Simulation summary

Crystal  Case  Theory  Remark  Result
unsupported 6-cation-layer Hf0.5Zr0.5O2 (001) slab cleaved from the antipolar Pbca phase  (hkl) relative to a 10.0 Å × 5.2 Å × 5.1 Å cell, planes alternately Hf and Zr, adsorbate-free, 1 Sr on Hf sites with 1 V_O per 53 Å² cell, dopants one cation layer below the surface  PBEsol on r2SCAN+rVV10 geometries  not checked against measurements; includes a lasting rearrangement of the host  solution energy (taking up rock-salt SrO and giving off monoclinic HfO2) -0.438 eV per Sr; change on doping in the vacuum-level step (face near the dopants minus far face) 1.89 eV
free-standing ZrO2 slab (parent phase: polar orthorhombic Pca21, orientation: (010), cation layers: 6)  Ps ∥ c, clean 2×1 surface supercell, 1 Sr_Zr and 1 V_O per 54 Å² cell, placed in the central layers  LDA on r2SCAN+rVV10 geometries  not checked against measurements; includes a rearrangement of a face  solution energy (taking up rock-salt SrO and giving off monoclinic ZrO2) -0.360 eV per Sr; magnitude of the change on doping in the vacuum-level step 1.08 eV